Simulation summary

crystal; case; functional; remark; result
H-terminated Si(100)-(2×1) with one H per dimer atom; reaction Si-H* + SiMe3(NMe2) → Si-NMe2* + SiHMe3 (ligand's swap with surface hydrogen), 1.18 nm² cell; ωB97M-V//r²SCAN+rVV10 with a CCSD(T) cluster correction; not checked against measurements; "activation energy from the adsorbed state 1.55 eV; transition-state energy relative to the separated reactants 1.04 eV; activation energy of the reverse reaction starting from the adsorbed products 1.45 eV; energetic span δE, max(E_j − E_i) with state j after state i, desorption included 1.55 eV"
(101)-oriented α-cristobalite SiO2 with 4.9 single surface silanol groups per square nanometer; "etch step (*O)3Zr(OH) + HF(g) → (*O)3ZrF + H2O(g) (HF replacing OH; Zr in place of the reacting Si atom), 1.63 nm² cell"; rev-vdW-DF2//r²SCAN+rVV10; "r2SCAN+rVV10 missed its lab check on barriers; a barrierless path may exist; a higher saddle may lie on the way; the saddle covers only a later part of the step"; "reaction barrier relative to the initial structure of the pathway 0.36 eV; transition-state energy relative to the separated reactants -1.11 eV; maximum energy increase from any state to any later state along the reaction path, counting desorption 0.97 eV"
otherwise H-terminated Si(001)-(2×1); reaction F* + H* → HF(g) (recombinative desorption) at neighbouring atoms of two dimers in one row (Ge-F and Ge-H), 2.36 nm² cell; HSE06-D3(BJ)//r²SCAN+rVV10; "r2SCAN+rVV10 missed its lab check on barriers; a state with two lone dangling bonds may have a lower, spin-polarized form"; "activation energy 1.92 eV; activation energy of the reverse reaction starting from the adsorbed products 0.27 eV; energetic span δE, max(E_j − E_i) with state j after state i, desorption included 1.94 eV"